1. Mn₂Ba₃S₆ in I4/mmm: HSE06 hybrid DFT net magnetic moment μ 0.75 μB per atom
2. TaNi₆Sb in Cmmm, with the lattice vectors of Ni₆BiSb: PET-OMat-S (machine-learned potential) frequency of the lowest Γ-point optical mode (negative values denote imaginary frequencies) 77.55 cm^-1
3. In₃AlN₂PAs in P1: CHGNet 0.3.0 (machine-learned potential) atomic volume 19.8 Å³/atom
4. BeCu2I4 in I-42m: r2SCANh computed smallest direct gap 3.557 eV
5. PdGa in Pnma, on the lattice of PdSn: HSE06 hybrid DFT (remark: without LO-TO splitting) maximum zone-center phonon frequency (no LO-TO splitting) 137 cm^-1
6. Al₃In₃Y₂ in Pmmm: DFT-LDA DOS near E_F (about ±0.2 eV) 0.409 states/eV per atom
7. NiPtMoV in Pmmm: WC DOS near E_F (about ±0.2 eV) 0.917 states/eV per atom, average v_F 3.194 10⁵ m/s
8. ZnLa₂Ca in P4mm: HISS DOS near E_F (about ±0.2 eV) 0.948 states/eV per atom, average v_F 2.850 10⁵ m/s
9. rock-salt scandium nitride, biaxially strained by -3% in the (110) plane: DFT (PBEsol) frequency of the lowest Γ-point optical mode (negative values denote imaginary frequencies) 298.1 cm^-1
10. Y₂C₃N₆ in C2/m: DFT (PBEsol) G_VRH 45.72 GPa, Young's modulus (Voigt–Reuss–Hill average) 120.3 GPa, ν_VRH 0.316, aggregate compressional wave velocity V_P 6.865 km s⁻¹, v_t (polycrystal) 3.560 km s⁻¹
11. InSb₂O₄Br in P4/mmm: MACE-MPA-0 (machine-learned potential) atomic volume 16.0 Å³/atom
12. D022 tantalum trialuminide, under biaxial strain of +2% in the (001) plane, other dimensions fixed: BEEF-vdW DOS near E_F (about ±0.2 eV) 0.183 states/eV per atom, average v_F 3.096 10⁵ m/s, energy relative to the unstrained structure 13.02 meV per atom, avg. in-plane stress (+ = tension) 6.296 GPa
13. AlGa₄ScSb₆ in P3m1: r2SCAN+D3(BJ)+SOC orientationally averaged effective hole mass (harmonic average) 0.141 m_0
14. MoLi₃O₃F₃ in R3, external pressure of 3 GPa: DFT (PBEsol) ε_s 9.4
15. VWO5 in P4/n: r2SCAN+D3(BJ) ω_max(Γ) of the simulation cell 1012 cm^-1, maximum site-projected spin moment 0.746 Bohr magnetons
16. HfTiO₄ in I4₁/a: r2SCAN+rVV10+SOC atomic volume 10.5 Å³/atom